Computed values

Calculations on the (010) surface plane of orthorhombic ScMnNi<sub>2</sub>P<sub>2</sub> (space group #26) (13.7 Å thick layer) with DFT (r2SCAN) yield a density of states within about 0.2 eV of the Fermi level of 0.540 states/eV per atom, a spin polarisation near the Fermi level of 10.88 % and a largest spin moment on one atom of 3.527 μB. Calculations on NbWTi2O8 (space group Pm) with DFT (r2SCAN) yield a volume of 11.0 Å³/atom. With rev-vdW-DF2, we obtain for a two-dimensional structure of 2H-vanadium ditelluride (space group #194) (4 ML) a density of states at the Fermi level of 0.283 states/eV per atom, a spin polarisation near the Fermi level of -39.26 % and a largest spin moment on one atom of 0.925 μB. With PET-MAD-S 1.6+D3(BJ) (machine-learned potential), we obtain for the (11-20) surface of Cd2Zn3S5 (space group R3m) (5.9 Å film) a surface energy of 0.61 J/m2. Calculations on cubic LuReNiAl (space group #216) with DFT (PBE) yield a density of states within about 0.2 eV of the Fermi level of 0.827 states/eV per atom and a mean Fermi velocity of 3.914 10⁵ m/s. With DFT (r2SCAN), we obtain for Ga on the Pb site (site 2 of 4) in trigonal PbSiC<sub>2</sub> (space group #156) (25% Ga substitution) a calculated widest gap near the Fermi level of 0.440 eV and a calculated gap between filled and empty levels of 0.000 eV. Calculations on a neutral Ba vacancy in Ba3Sr (space group P63/mmc) (24-atom cell, Sr-rich) with PET-OMat-S (machine-learned potential) yield a formation energy of 0.81 eV. With DFT (PBE), we obtain for Co on the Si site (site 2 of 3) in monoclinic ordered Ge<sub>0.4</sub>Si<sub>0.6</sub> (space group #12) (16.7% Co substitution) a calculated gap between filled and empty levels of 0.000 eV. With PET-OMAD-S (machine-learned potential), we obtain for rhombohedral ordered Si<sub>0.5</sub>Ge<sub>0.3</sub>Sn<sub>0.2</sub> (space group #160) a formation energy of 0.09 eV/atom. Calculations on P on the Se site in trigonal MgZn<sub>2</sub>S<sub>2</sub>Se (space group #156) (biaxially strained by +1.5% in the ordered crystal's own (0001) plane, 1 out of 4) with RPBE (remark: doubtful: the moment doesn't fit the electron count, so bands are partly filled on this k-mesh) yield a net spin moment of the cell of 0.556 μB and a largest spin moment on one atom of 0.235 μB. With DFT (r2SCAN), we obtain for Ga substituting for Cd in LiLaCdP2 (space group Pmmm) (25% Ga) a lattice constant a of 4.034 Å, a lattice constant b of 4.107 Å, a lattice constant c of 5.958 Å, a mean distance from the doped site to its 8 nearest neighbours of 2.746 Å and a change in volume per atom of -1.131 %. Calculations on orthorhombic TiWAs<sub>2</sub> (space group #44) (+1% (010) epitaxial strain, {100} in tetragonal indexing) with DFT (PBEsol) yield a lattice constant a of 3.359 Å, a lattice constant b of 3.362 Å and a lattice constant c of 11.51 Å. Calculations on a two-dimensional structure of orthorhombic SnGePCl (space group #31) (2 ML) with HSE06@PBE yield a calculated smallest direct gap of 1.727 eV. Calculations on the (11-20) surface plane of hexagonal TaPbSe<sub>2</sub> (space group #187) (6.8 Å thick layer) with DFT (PBEsol) yield a mean distance to the nearest neighbour of 2.629 Å, a distance between the film's outermost nuclei of 5.349 Å and a shortest distance between two atoms of 2.457 Å. Calculations on monoclinic ordered Mg<sub>2.5</sub>Zn<sub>2.5</sub>Ag (space group #6) with PET-OMAD-S (machine-learned potential) yield a volume of 17.5 Å³/atom. With PET-OMat-S (machine-learned potential), we obtain for a neutral Ge vacancy in orthorhombic ordered TaSi<sub>0.5</sub>Ge<sub>0.5</sub> (space group #25) (32-atom supercell, referenced to the pure elements) a formation energy of 2.12 eV. Calculations on KH2OBr2Cl (space group Pc) with MACE-MPA-0 (machine-learned potential) yield a volume of 26.8 Å³/atom. Calculations on cubic ordered InAs<sub>0.75</sub>P<sub>0.25</sub> (space group #215) with MACE-MPA-0 (machine-learned potential) yield a highest zone-centre vibration of the computed cell of 288.8 cm⁻¹ and an energy of mixing from InAs and InP in the F-43m structure of -0.410 meV/atom. With DFT (PBEsol), we obtain for the (10-11) surface plane of trigonal BaCd<sub>2</sub>Sb<sub>2</sub> (space group #164) (11.0 Å thick layer) a mean distance to the nearest neighbour of 2.930 Å, a distance between the film's outermost nuclei of 7.956 Å and a shortest distance between two atoms of 2.752 Å. Calculations on tetragonal TiNbO<sub>4</sub> (space group #119) with DFT (PBEsol) yield a volume of 12.1 Å³/atom. Calculations on a thin film exposing the (100) face of In<sub>2</sub>NP (about 8 Å thick, orientation given in the ordered crystal's axes, with antimony in place of the outermost phosphorus) with r2SCAN+D4 yield an ionization energy of 5.26 eV. With PET-MAD-S 1.6 (machine-learned potential), we obtain for the (100) surface plane of tetragonal ordered Cd<sub>0.6</sub>Hg<sub>0.4</sub>Te (space group #119) (6.9 Å thick layer) a surface energy of 0.27 J/m2. Calculations on triclinic GaSi<sub>5</sub>N<sub>8</sub> (space group #2) (long dopant–dopant distance) with PET-OMat-S (machine-learned potential) yield an interaction energy of the pair (negative for attraction) of 0.504 eV. Calculations on the (0001) surface of alpha-quartz GeO2 (space group P3221) (5.8 Å film) with DFT (PBE) yield a mean distance to the nearest neighbour of 1.712 Å, a distance between the film's outermost nuclei of 5.104 Å and a shortest distance between two atoms of 1.640 Å.